DFT results

## orthorhombic La2O3 (lanthanum oxide) (Pnma)
HSE06 hybrid DFT results
theoretical smallest direct gap: 4.102 eV
expt.: La2O3 (C-form, Ia-3): optical gap = 5.6 eV (film, onset of strong absorption, UV absorption edge)

## rhombohedral KSbF6 (potassium hexafluoroantimonate) (R-3)
HSE06 hybrid DFT results
theoretical smallest direct gap: 7.666 eV

## orthorhombic MgTiO3 (magnesium titanate) (Pnma), keeping the MgSiO3 lattice
SOGGA results
theoretical smallest direct gap: 2.536 eV
expt.: unstrained MgTiO3 (R-3): band gap = 3.7 eV (298 K)

## rhombohedral CaY2SnO6 (R3), +1.5% (10-10) biaxial strain
GW (G0W0@PBE) results
theoretical smallest direct gap: 5.271 eV